Simulation summary

At the DFT (r2SCAN) level, Ru substituting for Fe in cubic perovskite SrFeO3 [Pm-3m] (1 in 7) shows a density of states within about 0.4 eV of the Fermi energy of 0.172 states/eV per atom, a spin polarization around the Fermi energy of 5.34 %, a total spin moment ms of the cell of 26.89 μB and a highest spin magnetic moment among all atomic sites of 3.345 μB. At the WC level, BGa2Ru2Y [P4/mmm] shows a density of states within about 0.4 eV of the Fermi energy of 0.372 states/eV per atom. At the rev-vdW-DF2 level, TaMoS3Se [Cm] shows a density of states within about 0.4 eV of the Fermi energy of 0.387 states/eV per atom. At the DFT-PBEsol level, a vanadium substitutional on Si in α-iron disilicide (1 out of 16) shows a density of states within about 0.4 eV of the Fermi energy of 0.529 states/eV per atom. According to r2SCAN+D3(BJ), Hf4S5Se2Te [Cm] (remark: doubtful: the average over energy may be far from the value at the Fermi level itself, and can even change the other way) has a density of states within about 0.4 eV of the Fermi energy of 0.132 states/eV per atom. At the DFT (LDA) level, a Sn substitutional on Al (Sn_Al) (site 1 of 3) in Al5Co4Cu [P4/mmm] (20% Sn substitution) shows a density of states within about 0.4 eV of the Fermi energy of 0.523 states/eV per atom. At the DFT-PBEsol level, AlB2-type niobium diboride shows a density of states within about 0.4 eV of the Fermi energy of 0.337 states/eV per atom. According to r2SCAN+rVV10, AgCu2In8Ni [C222] has a density of states within about 0.4 eV of the Fermi energy of 0.373 states/eV per atom. At the SOGGA11 level, a Ta substitutional on W (Ta_W) in Rh6SnW [P4/mmm] (1 out of 4) shows a density of states within about 0.4 eV of the Fermi energy of 0.717 states/eV per atom. At the r2SCAN+SOC level, Al2CuPd [P4/mmm] shows a density of states within about 0.4 eV of the Fermi energy of 0.196 states/eV per atom. At the DFT (r2SCAN) level, a Nb substitutional on Ti (Nb_Ti) in In3Ir2Ti3 [P-62m] (1 out of 9) shows a density of states within about 0.4 eV of the Fermi energy of 0.472 states/eV per atom. According to DFT (r2SCAN), F6FeNb [Fm-3m] has a density of states within about 0.4 eV of the Fermi energy of 0.568 states/eV per atom, a spin polarization around the Fermi energy of -100 % and a highest spin magnetic moment among all atomic sites of 3.696 μB. According to DFT (r2SCAN), neutral interstitial H (H_i) in AgPt3Sc4 [R-3m] (32-atom supercell) has a density of states within about 0.4 eV of the Fermi energy of 0.608 states/eV per atom. At the DFT (LDA) level, Re substituting for Co in Co2AlSi2 [P-3m1] (1 in 12) shows a density of states within about 0.4 eV of the Fermi energy of 0.402 states/eV per atom. According to DFT (r2SCAN), a C substitutional on N (C_N) (next to 1 Hf and 5 Zr) in Hf2N6NbZr3 [P4mm] (16.7% C substitution) has a density of states within about 0.4 eV of the Fermi energy of 0.278 states/eV per atom. At the DFT (r2SCAN) level, a neutral Mn vacancy (site 2 of 2) in LaMn4Se8 [R-3m] (26-atom cell) shows a density of states within about 0.4 eV of the Fermi energy of 0.442 states/eV per atom, a spin polarization around the Fermi energy of 84.45 %, a total spin moment ms of the cell of 23 μB and a highest spin magnetic moment among all atomic sites of 4.340 μB.